Compound	System	Method	Remark	Result
surface reaction CH4_ads → CH3_ads + H_ads on single-crystal Mo(321)	-	harmonic transition-state theory on RPBE//rev-vdW-DF2	-	log10 of the backward rate constant in s⁻¹ (300 °C, per site at unit coverages) 0.3; log10 of the reaction probability per collision from the gas (300 °C) -8.2
reaction MoCp2* → Mo(Cp)* + (Cp)* on Si-terminated tetragonal MoSi2(112)	-	harmonic transition-state theory on RPBE//rev-vdW-DF2	the surface itself rearranges; the saddle is mainly another motion than the bond's breaking	log10 of the backward rate constant in s⁻¹ (300 °C, per site at unit coverages) -5.6
reaction Ru(dmbd)(CO)3* → Ru(CO)3* + dmbd* on Ru(10-11)	dmbd: 2,3-dimethylbutadiene	harmonic transition-state theory on r2SCAN+rVV10//rev-vdW-DF2	the same calculation in rev-vdW-DF2 missed its lab check on barriers; a ligand is bound by another atom than usual; it probably has a faster way to split; only an estimate, as no saddle converged	log10 of the backward rate constant in s⁻¹ (300 °C, per site at unit coverages) 5.3
BH3* → BH2* + H* on Rh(111) already carrying 7.0 × 10¹⁴ Cl adatoms/cm²	lateral cell area: 1.01 nm²	harmonic transition-state theory on optB88-vdW//rev-vdW-DF2	the same calculation in rev-vdW-DF2 missed its lab check on clean surfaces' barriers	log10 of the backward rate constant in s⁻¹ (300 °C, per site at unit coverages) 10.4
SiBr2I* dissociation into SiBr2* and I* on the Si-terminated C49-TiSi2(021) surface (a < c < b)	-	harmonic transition-state theory on RPBE//rev-vdW-DF2	a lower path, on which other bonds change too, may exist; the barrier may be far too high, as the path may not begin at the reactant's lowest pose	log10 of the backward rate constant in s⁻¹ (300 °C, per site at unit coverages) 3.1